At the LDA level, CoNi7 in #187 shows a net spin moment of 0.7 μB per atom.
According to HSE06, CaF5V in #71 (remark: not the ground state) has a net spin moment of 0.0 μB per atom.